Relaxed structures from a DFT study of the gas-phase reaction MoOCl4 + Si(OOH)(OSiH3)3 → Mo(OOSi(OSiH3)3)(OH)Cl4; second reactant: a molecular model of a hydroperoxide, surface modeled: silica

They can include metastable forms and fragments. Learned potentials proposed many of the starting structures.

A free molecule (4 Cl, 10 H, 1 Mo, 6 O and 4 Si atoms, singlet), relaxed in ωB97X-D3(BJ):
25
pbc="F F F"
Mo 0.721 0.69 2.4
Cl 0.964 -0.004 4.562
Cl -0.237 2.485 3.493
Cl -1.15 -0.591 2.154
Cl 1.814 -1.414 1.889
O 2.445 1.241 2.224
H 3.172 0.62 2.055
O 0.137 1.885 1.031
O 0.702 0.827 0.287
Si -0.333 0.188 -0.969
O -0.056 -1.371 -0.965
Si -0.003 -2.979 -0.588
H -0.654 -3.233 0.713
H -0.744 -3.683 -1.665
H 1.408 -3.418 -0.589
O -1.821 0.664 -0.716
Si -3.144 1.168 0.135
H -3.99 1.93 -0.812
H -2.729 2.029 1.262
H -3.882 -0.022 0.619
O 0.256 0.875 -2.293
Si 1.51 0.587 -3.331
H 1.228 -0.639 -4.116
H 1.625 1.759 -4.227
H 2.761 0.405 -2.553
